Calculations on orthorhombic ordered ZnTe0.75Se0.25 [Amm2] with DFT-PBEsol yield a hole mass (harmonic mean over directions) of 0.179 m_e, a shear modulus (Hill average) of 24.69 GPa, a Young's modulus (Hill average) of 64.16 GPa, a highest zone-centre vibration of the computed cell of 197.0 cm⁻¹, a Poisson's ratio (Hill average) of 0.299 and a longitudinal speed of sound in a polycrystal of 3.904 km/s.
With PBE+U, we obtain for tetragonal ordered SrZr0.5Ti0.5O3 [I4/m] a calculated band gap of 2.92 eV.
Calculations on HfSnO4 [Cmmm] with SevenNet-l3i5 (machine-learned potential) yield a volume of 12.7 Å³/atom.
With rSCAN, we obtain for a neutral Hf self-interstitial in rhombohedral Hf2Zr2CN2 [R3m] (28 atoms per supercell, pure elements as reference) (remark: doubtful: it includes the strain energy of another functional's geometry) a defect formation energy of 7.22 eV.
With DFT-PBEsol, we obtain for an ultrathin sheet of GeSSe a work function of 5.82 eV.
Calculations on cubic NbFeSb [F-43m] with DFT-HSE06 yield a calculated smallest direct gap of 2.148 eV.
With AM05, we obtain for BeGeAsP [Pm] (remark: doubtful: it includes the strain energy of another functional's geometry) an energy of formation of -0.11 eV/atom.
With DFT-PBEsol, we obtain for monoclinic Si5C3Ge2(100) surface [C2] (15.3 Å slab) an ionization energy of 4.72 eV.
Calculations on trigonal InGaBP3(11-20) surface [P3m1] (5.6 Å slab) with HSEsol yield an electron affinity of 4.83 eV.
Calculations on a neutral H interstitial defect in tetragonal Hf2Si [I4/mcm] (Si-rich environment, 24 atoms per supercell) with PET-OMat-S (machine-learned potential) yield a defect formation energy of -0.63 eV.
Calculations on orthorhombic NbWGe2Si2(010) surface [Amm2] (9.4 Å slab) with DFT-PBE yield a mean distance to the nearest neighbour of 2.614 Å, a distance between the film's outermost nuclei of 7.552 Å and a shortest distance between two atoms of 2.543 Å.
Calculations on NaCl-type TbSe with DFT-PBEsol yield a lattice constant a of 5.740 Å, a density of 8.357 g/cm³, a mean distance to the nearest neighbour of 2.870 Å and a shortest distance between two atoms of 2.870 Å. When TbSe (Fm-3m) is measured, a = 5.744 Å (NaCl type, 298 K).
Calculations on a (110)-oriented film of CoAl (ca. 8 Å thick, outermost aluminum exchanged for titanium) with RPBE yield a density of states within about 0.2 eV of the Fermi level of 0.920 states/eV per atom.
Calculations on orthorhombic RuTiO4(010) surface [Cmmm] (6.7 Å slab) with CHGNet 0.3.0 (machine-learned potential) yield a surface energy of 0.37 J/m2.
Calculations on rhombohedral NaScSTe [R3m] with PET-OMAD-S (machine-learned potential) yield a lowest optical phonon at the zone centre (negative if imaginary) of 119.3 cm⁻¹.
Calculations on monoclinic Ti4MoAl3 [Cm] (-3% biaxial strain in the (100) plane, indexed on the ordered cell) with RPBE yield a density of states within about 0.4 eV of the Fermi level of 0.926 states/eV per atom.
Calculations on a sheet of LuVS6 [Pm] (2 layers) with PBE+D3(BJ) yield a cleavage energy of 0.48 J/m2.
Calculations on YScAlN3 [C2/c] with DFT-PBEsol yield a volume of 11.4 Å³/atom.
Calculations on neutral Si on the Sn site in trigonal Si3Ge2Sn [P3m1] (24-atom host supercell) with RPBE yield a density of states within about 0.4 eV of the Fermi level of 0.068 states/eV per atom.
Calculations on tetragonal WMoN [I-4m2] with rSCAN yield a density of states within about 0.2 eV of the Fermi level of 0.611 states/eV per atom.
With DFT (LDA), we obtain for a (11-20) slab of niccolite (NiAs) (3.6 Å slab) (remark: doubtful: it includes the strain energy of another functional's geometry) a surface energy of 1.00 J/m2.
With DFT-PBEsol, we obtain for an O-on-N substitution (site 3 of 4) in trigonal ordered W0.5Mo0.5N [P3m1] (1 out of 16) a lattice constant a of 5.669 Å, a lattice constant c of 5.702 Å, a mean distance from the doped site to its 6 nearest neighbours of 2.237 Å and a change in volume per atom of 0.184 %.
Calculations on an ultrathin sheet of monoclinic CuSb4AlTe8 [C2/m] (2 layers thick) with rev-vdW-DF2 yield a mean distance to the nearest neighbour of 2.896 Å, a height between the outermost atoms of 24.05 Å and a mean spacing of the layers of 13.38 Å.
With PBE+D3, we obtain for Si2GeO6 [C222] (remark: doubtful: it includes the strain energy of another functional's geometry) an energy of mixing from SiO2 and GeO2 in the P6222 structure of 7.763 meV/atom.
With PBE+D3, we obtain for an ultrathin sheet of InSbSe2Te (remark: doubtful) an electron affinity of 5.01 eV.
Calculations on orthorhombic Na5LiC6(010) surface [Imm2] (6.1 Å slab) with HSE06@PBE yield an ionization energy of 5.58 eV.
Calculations on hexagonal TiMoGe2(010) surface [P-6m2] (7.6 Å slab) with DFT-PBE yield a surface energy of 1.59 J/m2.
With DFT-PBEsol, we obtain for cubic NdB6 [Pm-3m] a calculated band gap of 0.00 eV.
With DFT-PBE, we obtain for a Co-on-Pt substitution in orthorhombic FePtPdNi [Pmmm] (x_Co = 25%) a density of states within about 0.4 eV of the Fermi level of 0.823 states/eV per atom, a spin polarisation near the Fermi level of -50.58 %, a net spin moment of the cell of 19.47 μB and a largest spin moment on one atom of 3.025 μB.
With r2SCAN+D4, we obtain for orthorhombic Se(110) surface [Pbam] (10.9 Å slab) (remark: doubtful: it includes the strain energy of another functional's geometry) a surface energy of 0.07 J/m2. In the lab, Se (P3121) shows a mean surface energy of 0.291 J/m² (sessile drop).
Calculations on an ultrathin sheet of monoclinic MgSn5O6 [Pm] (1-layer) with PBE+D3(BJ) (remark: doubtful) yield an ionization energy of 4.98 eV.
With DFT (LDA), we obtain for monoclinic ordered Ga1.5Al0.5BP3 [Cm] a mean electron mass of 0.35 m_e.